AgInGeTe4 (I-4), at 600 K by r2SCAN+rVV10 => phonon thermal conductivity in the a direction inside one 100 nm grain 0.85 W m-1 K-1, single-grain lattice thermal conductivity κ_l (b axis, 100 nm grain) 0.85 W m-1 K-1, lattice contribution to the thermal conductivity along c within one grain of size 100 nm 0.66 W m-1 K-1
CuScOTe (P4/nmm), temperature: 300 K by r2SCAN => phonon thermal conductivity in the a direction inside one 100 nm grain 2.5 W m-1 K-1, single-grain lattice thermal conductivity κ_l (b axis, 100 nm grain) 2.5 W m-1 K-1, lattice contribution to the thermal conductivity along c within one grain of size 100 nm 0.63 W m-1 K-1
SrAl2As2 (R-3m), temperature: 300 K by r2SCAN+rVV10 => phonon thermal conductivity in the a direction inside one 100 nm grain 8.7 W m-1 K-1, single-grain lattice thermal conductivity κ_l (b axis, 100 nm grain) 8.7 W m-1 K-1, lattice contribution to the thermal conductivity along c within one grain of size 100 nm 6.3 W m-1 K-1
YAlCO (P6_3mc), temperature: 300 K by r2SCAN => phonon thermal conductivity in the a direction inside one 100 nm grain 11 W m-1 K-1, single-grain lattice thermal conductivity κ_l (b axis, 100 nm grain) 11 W m-1 K-1, lattice contribution to the thermal conductivity along c within one grain of size 100 nm 8.2 W m-1 K-1
SrSm2Al2O7 (I4/mmm), at 600 K by r2SCAN => phonon thermal conductivity in the a direction inside one 100 nm grain 3.8 W m-1 K-1, single-grain lattice thermal conductivity κ_l (b axis, 100 nm grain) 3.8 W m-1 K-1, lattice contribution to the thermal conductivity along c within one grain of size 100 nm 2.7 W m-1 K-1
MgNi2O4 (I41/amd), at 300 K by r2SCAN+U => phonon thermal conductivity in the a direction inside one 100 nm grain 14 W m-1 K-1, single-grain lattice thermal conductivity κ_l (b axis, 100 nm grain) 14 W m-1 K-1, lattice contribution to the thermal conductivity along c within one grain of size 100 nm 8.6 W m-1 K-1
MnHfO3 (R-3), temperature: 600 K by r2SCAN+U => phonon thermal conductivity in the a direction inside one 100 nm grain 2.5 W m-1 K-1, single-grain lattice thermal conductivity κ_l (b axis, 100 nm grain) 2.5 W m-1 K-1, lattice contribution to the thermal conductivity along c within one grain of size 100 nm 2.0 W m-1 K-1
TiP2O6F2 (P-3), temperature: 300 K by r2SCAN+rVV10 => phonon thermal conductivity in the a direction inside one 100 nm grain 3.9 W m-1 K-1, single-grain lattice thermal conductivity κ_l (b axis, 100 nm grain) 3.9 W m-1 K-1, lattice contribution to the thermal conductivity along c within one grain of size 100 nm 0.81 W m-1 K-1
Ba2Sc2O5 (Pbam), temperature: 600 K by r2SCAN => phonon thermal conductivity in the a direction inside one 100 nm grain 2.3 W m-1 K-1, single-grain lattice thermal conductivity κ_l (b axis, 100 nm grain) 1.9 W m-1 K-1, lattice contribution to the thermal conductivity along c within one grain of size 100 nm 1.9 W m-1 K-1
ZnGaAlSe4 (I-4), temperature: 600 K by r2SCAN => phonon thermal conductivity in the a direction inside one 100 nm grain 2.5 W m-1 K-1, single-grain lattice thermal conductivity κ_l (b axis, 100 nm grain) 2.5 W m-1 K-1, lattice contribution to the thermal conductivity along c within one grain of size 100 nm 3.0 W m-1 K-1
Tl2Au4S3 (Pmmn), temperature: 300 K by r2SCAN => phonon thermal conductivity in the a direction inside one 100 nm grain 0.72 W m-1 K-1, single-grain lattice thermal conductivity κ_l (b axis, 100 nm grain) 0.27 W m-1 K-1, lattice contribution to the thermal conductivity along c within one grain of size 100 nm 0.32 W m-1 K-1
VP2O7 (C2/c), temperature: 300 K by r2SCAN+U => phonon thermal conductivity in the a direction inside one 100 nm grain 4.7 W m-1 K-1, single-grain lattice thermal conductivity κ_l (b axis, 100 nm grain) 4.7 W m-1 K-1, lattice contribution to the thermal conductivity along c within one grain of size 100 nm 4.9 W m-1 K-1